Calculated properties

At the PBEsol on r2SCAN+rVV10 geometries level, anatase TiO$_2$:La (2 La replacing Ti, 1 O vacancy, 12-formula-unit cell) (lowest arrangement found, stress-free, space group P1, the ideal anatase cell's axes a ≤ b) (remark: not checked against measurements; the anatase cell is partly reconstructed) shows an avg. La Born effective charge (BEC, aa component) of 4.79 e, a ⟨Z*$_{bb}$⟩ of La of 4.48 e, an average Born effective charge of La along the c axis of 4.56 e, an avg. Ti Born effective charge (BEC, aa component) of 5.31 e, a ⟨Z*$_{bb}$⟩ of Ti of 5.54 e and an average Born effective charge of Ti along the c axis of 4.97 e. According to HSE06 on r2SCAN geometries, a Ga atom (neighbours O at 1.82, 1.87 and 1.90 Å; nearest metal Ga at 2.99 Å; 2.2 Å from the defect) with the most spin in its sphere at interstitial H (charge 0; as a hydroxyl; nearest metals Ga at 2.2 Å, Ga at 2.6 Å, Ga at 2.7 Å, Ga at 2.7 Å and Ga at 2.7 Å) in amorphous Ga2O3 (remark: a learned potential made the glass; this form is never the stable one in HSE06) has a s-orbital spin population in the atom's PAW sphere of 0.171 electrons, a spin-up minus spin-down p occupancy of the atom's PAW sphere of 0.146 electrons and a d-projected spin population within the atomic PAW sphere of 0.005 electrons.